Calculated properties

Sb₄STe₅, neutral antimony antisite on the tellurium site (site 2 of 3) in a sheet, supercell of 40 atoms
functional: DFT-PBEsol
work function Φ: 4.9 eV

marcasite-type NiSe2 (Pnnm), (001) surface, 5.4 Å film
functional: DFT-PBEsol
work function Φ: 4.9 eV

TiCoAl (P6₃/mmc, No. 194), (10-10) slab, slab thickness = 3.6 Å
functional: DFT-PBEsol
work function Φ: 3.1 eV

Hf2Ge (I4/mcm), (101) surface, 10.2 Å film
functional: HSE03
work function Φ: 3.5 eV